First-principles data

When rhombohedral ordered CdS0.6Se0.4 in #160 is calculated with HSE06+D3(BJ), the calculated width of the largest electronic gap close to E_F is 1.728 eV and the calculated energy gap between occupied and unoccupied states is 1.728 eV.
We ran HSE06 on rhombohedral ordered Sn0.5Ge0.5Te in #160 and found that its calculated width of the largest electronic gap close to E_F is 0.438 eV and its calculated energy gap between occupied and unoccupied states is 0.438 eV.
When I_S in antifluorite Rb2S in #225 (doped with 25% iodine) is calculated with PBE, the calculated width of the largest electronic gap close to E_F is 1.325 eV and the calculated energy gap between occupied and unoccupied states is 0.000 eV.
We ran HSE06@PBE on neutral V_O (site 1 of 2) in rhombohedral ordered MgGe0.5Si0.5O3 in #146 (40-atom supercell) and found that its calculated width of the largest electronic gap close to E_F is 4.614 eV and its calculated energy gap between occupied and unoccupied states is 4.614 eV.
When neutral V_In in hexagonal CsInO2 in #194 (32-atom supercell) is calculated with HSE06, the calculated width of the largest electronic gap close to E_F is 2.135 eV, the calculated energy gap between occupied and unoccupied states is 0.175 eV, the net spin magnetisation per cell is 3 μ_B and the maximum spin magnetic moment on a single atom is 0.445 μ_B.
When tetragonal Cu2GaBSe4 in #82 is calculated with LDA, the calculated width of the largest electronic gap close to E_F is 1.005 eV and the calculated energy gap between occupied and unoccupied states is 1.005 eV.
We ran LDA on neutral Cu_i in rhombohedral ScInO3 in #155 (40-atom supercell) and found that its calculated width of the largest electronic gap close to E_F is 1.313 eV and its calculated energy gap between occupied and unoccupied states is 0.000 eV.
When orthorhombic GaAl5P6 in #21 is calculated with HSE06, the calculated width of the largest electronic gap close to E_F is 2.334 eV and the calculated energy gap between occupied and unoccupied states is 2.334 eV.